DFT results

hydroxylated β-Ga2O3(010), with 5.8 terminal OH and 5.8 bridging OH per nm², etch step *Ga + *OH + HF(g) → *Ga-F + H2O(g) (HF turning OH into H2O), 1.37 nm² supercell by r2SCAN+rVV10 -> calculated band gap of the thin slab before the reaction step, including surface states 3.40 eV, calculated band gap of the thin slab at the transition state, including surface states 3.41 eV, calculated Eg (thin slab with surface states, after the step, any gaseous product desorbed) 3.37 eV
reaction Al(Me-amd)(CH3)* → Al(Me-amd)* + CH3* on Ru(0001), Me-amd: N,N'-dimethylacetamidinate by RPBE//rev-vdW-DF2 (remark: no saddle, as the path falls straight to the products; the top lies below the separated reactants or products) -> barrier along the proposed path, relative to the adsorbed reactant -0.29 eV
reaction cyclo[CCHCHCHCHCH]* → CHCHCHCHCHC* on N/Ti-terminated TiN(100) by r2SCAN+rVV10//rev-vdW-DF2 (remark: the same calculation in rev-vdW-DF2 missed its lab check) -> activation energy from the adsorbed reactant 2.22 eV
amorphous-phase InGaZnO4, Zn atom (bonded to 5 O; 3.81 Å from the defect) at an O vacancy holding one H (charge -1; as H on metal; the missing O was bonded to 1 In and 3 Ga; nearest metals Ga at 2.0 Å, Ga at 2.2 Å, Ga at 2.5 Å, In at 2.5 Å and In at 2.9 Å) by r2SCAN meta-GGA (remark: not checked against measurements; a learned potential made the glass; metals trap two of the electrons, and in HSE06 such forms are almost never as stable as charge +1; without the cell's charged background, about 0.2 eV higher per unit of positive charge; with the core hole its sign may differ) -> initial-state Zn 1s core-level binding energy shift relative to the Zn average in the defect-free film 0.25 eV, initial-state zinc 1s core-electron binding energy minus that of the same atom without the defect 0.23 eV
monoclinic HfO2, H_i–F_i complex, charge -1, spin 1/2, about C1 symmetry, nucleus: Hf with 7 O at 2.04 to 2.25 Å, 3.52 Å from the atom with the most spin by PBEsol on HSE06 geometries (remark: this charge is never the stable one) -> ∫(ρ↑ − ρ↓) dV over the atom's Voronoi cell 0.017 electrons
bilayer HfSe2 in antiparallel alignment as it slides from the AbC AcB to the AbC BaC configuration, compressive normal stress of 8 GPa across the layers, letters run bottom to top, capital letters denote anions by DFT-LDA (remark: not checked against measurements) -> line energy of a shear domain wall in the Frenkel-Kontorova model 1.360 eV/nm, tensile domain wall energy (Frenkel-Kontorova model) 2.132 eV/nm, width of a tensile domain wall in the Frenkel–Kontorova model 3.30 nm
SiO2(101) surface (α-cristobalite) bearing 4.9 OH/nm² as single silanols, reaction O-Hf(NEtMe)3* → O-Hf(NEtMe)(NMeCHMe)* + HNEtMe (hydrogen transfer between ligands; following O-H* + Hf(NEtMe)4 → O-Hf(NEtMe)3* + HNEtMe; the grafted Hf is bonded to one O and one OH of the surface), surface cell area 1.63 nm² by r2SCAN+rVV10 (remark: other bonds change too) -> zero-point vibrational energy (ZPVE) correction to the reaction energy for forming the separated products 0.03 eV
diamond cubic Si in Fd-3m, Al on Si's site next to interstitial O, in its lowest form at each charge by r2SCAN meta-GGA -> lowest diagonal component of the elastic dipole tensor in its principal axes, for charge state +1 and a Fermi level at the valence band edge (positive if it swells the crystal) -8.7 eV, intermediate principal value of the elastic dipole tensor (positive = expansive) for charge state +1, Fermi level at the VBM 11.1 eV, maximum eigenvalue of the elastic dipole tensor Pij for q = +1 and EF = E_VBM (positive = expansive) 13.6 eV
cluster of 6 Cu atoms on Ta(110), lowest-energy geometry found, no chemical reaction with the support by GGA-PBEsol (remark: the same calculation in r2SCAN+rVV10 missed its lab check) -> per-atom dissociation energy of the supported cluster into isolated adatoms 0.15 eV, energy cost of splitting off one atom as an isolated adatom 0.23 eV, formation energy per atom relative to the bulk metal -0.06 eV, Eb/n relative to isolated gas-phase atoms (positive = bound) 4.14 eV, reaction energy for dissociation into adsorbed fragments of 4 and 2 atoms 0.29 eV, reaction energy for dissociation into adsorbed fragments of 3 and 3 atoms 0.27 eV
Rh(001)/w-AlN(0001)/Rh(001) capacitor in short circuit, 8 cation layers thick, fcc Rh strained to match the film, abrupt interfaces, single domain, layers numbered along the polarization direction by r2SCAN+rVV10 (remark: not checked against measurements) -> out-of-plane polar off-centering of cations relative to anions in cation plane 7 0.59 Å, out-of-plane polar off-centering of cations relative to anions in cation plane 8 0.64 Å
3C-SiC, B_C–B_C complex, minimum-energy configuration at every charge state by DD-r2SCAN (remark: not checked against measurements) -> (0/-1) thermodynamic transition level above the valence band edge 1.26 eV, pressure coefficient of the (0/-1) charge transition level with respect to the valence band edge 8 meV/GPa, d(EC − ET)/dp, 0/-1 level -10 meV/GPa
isolated neutral Ru–Cd atom pair, lowest-energy electronic state found by scalar-relativistic r2SCAN -> relative energy E_rel of the second-lowest vs. the lowest electronic configuration found at 1.6 Å 0.21 eV, relative energy E_rel of the second-lowest vs. the lowest electronic configuration found at 1.8 Å 0.71 eV, relative energy E_rel of the second-lowest vs. the lowest electronic configuration found at 2 Å 0.40 eV, relative energy E_rel of the second-lowest vs. the lowest electronic configuration found at 2.2 Å 0.02 eV, relative energy E_rel of the second-lowest vs. the lowest electronic configuration found at 2.4 Å 0.13 eV, relative energy E_rel of the second-lowest vs. the lowest electronic configuration found at 2.6 Å 0.05 eV